With PBEsol, we obtain for a neutral Se vacancy (V_{Se}) in MnSe (manganese monoselenide) (P-3m1) (36 atoms/cell) a mean outward relaxation of the nearest neighbours around the defect of -0.363 angstrom and a largest host-atom relaxation distance of 1.315 angstrom.
Calculations on a neutral Al vacancy (V_{Al}) in AlSb (aluminium antimonide) (Cmc21) (-1% biaxial strain in the (10-10) plane, 32-atom supercell) with PBE yield a mean outward relaxation of the nearest neighbours around the defect of -0.310 angstrom and a largest host-atom relaxation distance of 0.338 angstrom.
With r2SCAN, we obtain for a neutral Zr vacancy (V_{Zr}) (site 2 of 2) in HfZr3Si4S4 (I4mm) (24 atoms/cell) a mean outward relaxation of the nearest neighbours around the defect of -0.003 angstrom and a largest host-atom relaxation distance of 0.124 angstrom.
With PBE+D3(BJ), we obtain for a neutral Se-on-S antisite (site 2 of 3) in TiSn2S3Se3 (P3m1) (36-atom cell) a mean outward relaxation of the nearest neighbours around the defect of 0.025 angstrom and a largest host-atom relaxation distance of 0.063 angstrom.
With PBE+D3(BJ), we obtain for a neutral Ga-on-Te antisite in Ga2TeSe (P63mc) (32-atom cell) a mean outward relaxation of the nearest neighbours around the defect of 0.065 angstrom and a largest host-atom relaxation distance of 0.095 angstrom.
With PBEsol, we obtain for a neutral Co vacancy (V_{Co}) in P2-sodium cobalt oxide (32 atoms/cell) a mean outward relaxation of the nearest neighbours around the defect of 0.143 angstrom and a largest host-atom relaxation distance of 0.157 angstrom.
Calculations on a neutral Ga-on-Ru antisite in Ru3Ga (P63/mmc) (24-atom cell) with PBEsol yield a mean outward relaxation of the nearest neighbours around the defect of 0.005 angstrom and a largest host-atom relaxation distance of 0.077 angstrom.
With LDA, we obtain for a neutral N vacancy (V_{N}) (next to 3 Hf and 3 Zr) in hafnium zirconium nitride (HfZrN2) (P-3m1) (32 atoms/cell) a mean outward relaxation of the nearest neighbours around the defect of 0.037 angstrom and a largest host-atom relaxation distance of 0.062 angstrom.
With PBEsol, we obtain for a neutral Pb-on-Sr antisite (Pb_{Sr}) in Sr2PbO4 (strontium orthoplumbate) (Pbam) (28 atoms/cell) a mean outward relaxation of the nearest neighbours around the defect of 0.025 angstrom and a largest host-atom relaxation distance of 0.095 angstrom.
Calculations on a neutral Hf vacancy (V_{Hf}) in niobium hafnium oxide (Nb2HfO6) (P42/mnm) (36 atoms/cell) with r2SCAN yield a mean outward relaxation of the nearest neighbours around the defect of 0.145 angstrom and a largest host-atom relaxation distance of 0.410 angstrom.
With PBE, we obtain for a neutral Al-on-Sc antisite (Al_{Sc}) in scandium aluminum nitride (ScAlN2) (C2/m) (biaxially strained by +1% in the (11-20) plane ({110} in cubic notation), cell of 36 atoms) a mean outward relaxation of the nearest neighbours around the defect of -0.085 angstrom and a largest host-atom relaxation distance of 0.090 angstrom.
Calculations on a neutral P-on-N antisite (P_{N}) in Al6PN2As3 (P31m) (36 atoms/cell) with r2SCAN yield a mean outward relaxation of the nearest neighbours around the defect of 0.326 angstrom and a largest host-atom relaxation distance of 0.343 angstrom.
With PBEsol, we obtain for a neutral Se vacancy in Cd2SSe (P3m1) (36-atom cell) a mean outward relaxation of the nearest neighbours around the defect of -0.287 angstrom and a largest host-atom relaxation distance of 0.657 angstrom.
Calculations on a neutral Si vacancy (V_{Si}) (10-fold site) in iridium cobalt silicide (IrCoSi4) (R-3m) (24 atoms/cell) with PBEsol yield a mean outward relaxation of the nearest neighbours around the defect of 0.011 angstrom and a largest host-atom relaxation distance of 0.189 angstrom.
With r2SCAN, we obtain for a neutral Bi vacancy in BiCuSeO (P4/nmm) (32-atom cell) a mean outward relaxation of the nearest neighbours around the defect of 0.193 angstrom and a largest host-atom relaxation distance of 0.195 angstrom.
With PBE, we obtain for a neutral As vacancy (V_{As}) in Ga3AsSb2 (P3m1) (24 atoms/cell) a mean outward relaxation of the nearest neighbours around the defect of -0.195 angstrom and a largest host-atom relaxation distance of 0.936 angstrom.
With PBE, we obtain for a neutral B-on-P antisite (B_{P}) in AlBNP (P3m1) (36-atom supercell, -1% in-plane biaxial strain, (0001)-oriented in the ordered crystal's frame) a mean outward relaxation of the nearest neighbours around the defect of -0.103 angstrom and a largest host-atom relaxation distance of 0.255 angstrom.
Calculations on a neutral Zr-on-Ti antisite (Zr_{Ti}) in zirconium titanium nitride (ZrTiN2) (R-3m) (28 atoms/cell) with PBE yield a mean outward relaxation of the nearest neighbours around the defect of 0.052 angstrom and a largest host-atom relaxation distance of 0.053 angstrom.
With PBEsol, we obtain for a neutral W-on-Ti antisite (W_{Ti}) (site 1 of 2) in Ti2W3CN4 (P3m1) (40 atoms/cell) a mean outward relaxation of the nearest neighbours around the defect of -0.005 angstrom and a largest host-atom relaxation distance of 0.032 angstrom.
With PBE, we obtain for a neutral Ti vacancy (V_{Ti}) in tungsten titanium carbide (WTiC2) (R-3m) (28 atoms/cell) a mean outward relaxation of the nearest neighbours around the defect of 0.029 angstrom and a largest host-atom relaxation distance of 0.141 angstrom.
Calculations on a neutral Ge vacancy (V_{Ge}) in Ag2GeS3 (Cm) (36 atoms/cell) with PBEsol yield a mean outward relaxation of the nearest neighbours around the defect of -0.363 angstrom and a largest host-atom relaxation distance of 0.932 angstrom.
With PBE, we obtain for a neutral Zr vacancy (V_{Zr}) in Ruddlesden-Popper Ba2ZrO4 (I4/mmm) (35 atoms/cell) a mean outward relaxation of the nearest neighbours around the defect of 0.174 angstrom and a largest host-atom relaxation distance of 0.324 angstrom.
With r2SCAN, we obtain for a neutral Cu vacancy in CuGaS2 (Pmn21) (32-atom cell) a mean outward relaxation of the nearest neighbours around the defect of -0.054 angstrom and a largest host-atom relaxation distance of 0.108 angstrom.
With PBEsol, we obtain for a neutral Nb-on-Ta antisite in Li2TaNbO6 (R3) (40-atom cell) a mean outward relaxation of the nearest neighbours around the defect of -0.003 angstrom and a largest host-atom relaxation distance of 0.028 angstrom.
With PBE+D3(BJ), we obtain for a neutral S-on-Mo antisite (next to 6 S) in Mo2S3Se (P3m1) (24-atom cell) a mean outward relaxation of the nearest neighbours around the defect of 0.035 angstrom and a largest host-atom relaxation distance of 0.136 angstrom.
Calculations on a neutral Sb-on-Cr antisite (Sb_{Cr}) in CuAl2-type chromium diantimonide (24 atoms/cell) with PBE yield a mean outward relaxation of the nearest neighbours around the defect of 0.143 angstrom and a largest host-atom relaxation distance of 0.192 angstrom.
Calculations on a neutral O vacancy (site 3 of 4) in CdZn3O4 (P3m1) (32-atom cell) with LDA yield a mean outward relaxation of the nearest neighbours around the defect of -0.175 angstrom and a largest host-atom relaxation distance of 0.298 angstrom.
With PBE, we obtain for a neutral Ti-on-Co antisite in TiCrCo4 (F-43m) (24-atom cell) a mean outward relaxation of the nearest neighbours around the defect of 0.019 angstrom and a largest host-atom relaxation distance of 0.099 angstrom.
Calculations on a neutral Si vacancy (V_{Si}) (next to 2 Ni, 4 Pt and 4 Si) in platinum nickel silicide (PtNiSi2) (Pm) (24 atoms/cell) with r2SCAN yield a mean outward relaxation of the nearest neighbours around the defect of -0.035 angstrom and a largest host-atom relaxation distance of 0.217 angstrom.
Calculations on a neutral Hf vacancy (V_{Hf}) in δ-hafnium(III) nitride (32 atoms/cell) with PBEsol yield a mean outward relaxation of the nearest neighbours around the defect of 0.049 angstrom and a largest host-atom relaxation distance of 0.050 angstrom.
With PBE+D3(BJ), we obtain for a neutral Ga-on-In antisite (Ga_{In}) (site 3 of 3) in indium gallium selenide (In3GaSe4) (P3m1) (32 atoms/cell) a mean outward relaxation of the nearest neighbours around the defect of -0.143 angstrom and a largest host-atom relaxation distance of 0.181 angstrom.
Calculations on a neutral Zn vacancy (V_{Zn}) in copper zinc lead sulfide (Cu2ZnPbS4) (I-4) (32 atoms/cell) with PBEsol yield a mean outward relaxation of the nearest neighbours around the defect of -0.061 angstrom and a largest host-atom relaxation distance of 0.125 angstrom.